At the transition-state theory on HSE06-D3(BJ)//r²SCAN+rVV10 level, the reaction Hf(NMe2)4 → HfC8H24N4(H)* (in which the surface's O-H bond parts, with what it took from the surface in brackets; Hf(NMe2)4 = tetrakis(dimethylamido)hafnium) at a full inhibitor layer of imidazole (bound by imidazole + OH* → C3H3N2* + H2O; 3.3 per nm²), less one molecule per cell, on amorphous HfO2 with 6.7 OH per nm² (1.19 nm² cell, gas at 10 Pa) (remark: not checked against measurements; from a constrained structure, not a true saddle; one patch of a glass that a learned potential made; with estimated vibrations) shows a log k (base 10, k in s⁻¹) for the surface reaction from the adsorbed state at 250 °C of 11.4.
According to transition-state theory on r²SCAN+rVV10, the reaction O-H* + MoCl5 → O-MoCl4* + HCl at a full inhibitor layer of acetic acid (bound by AcOH + OH* → C2H3O2* + H2O; 4.1 per nm²), less one molecule per cell, on amorphous MoO3, OH coverage 4.1 nm⁻² (native MoOx model) (1.46 nm² slab cell, gas phase at 10 Pa) (remark: not checked against measurements; a structure isn't fully relaxed; from a constrained structure, not a true saddle; one patch of a glass that a learned potential made; the products lie above the transition state; the reference layer relaxed to a lower form; with estimated vibrations) has a log10 of the reaction probability at 400 °C of -1.7.
At the transition-state theory on rev-vdW-DF2//r²SCAN+rVV10 level, H2 adsorbed on amorphous TiO2 (4.1 OH per nm²) that has undergone O-H* + MoOCl4 → O-MoOCl3* + HCl (1.46 nm² slab cell, gas phase at 10 Pa) (remark: not checked against measurements; one patch of a glass that a learned potential made) shows a log₁₀ of the equilibrium fractional surface coverage of the undissociated molecule at 250 °C, reactions excluded of -7.6.
According to transition-state theory on rev-vdW-DF2//r²SCAN+rVV10, MoCl5 adsorbed on a full inhibitor layer of (dimethylamino)trimethylsilane (bound by SiMe3(NMe2) → SiC4H12N* + CH3*; 1.1 per nm²) on clean tungsten-terminated WC(0001) (0.88 nm² supercell) (remark: not checked against measurements; with estimated vibrations) has an Arrhenius parameter E_a of molecular desorption at 400 °C of 3.46 eV, a log10 k_des (k_des in s⁻¹) for desorption of the intact molecule at 250 °C of -14.3, a log10 k_des (k_des in s⁻¹) for desorption of the intact molecule at 400 °C of -6.8 and a log10 k_des (k_des in s⁻¹) for desorption of the intact molecule at 550 °C of -2.1.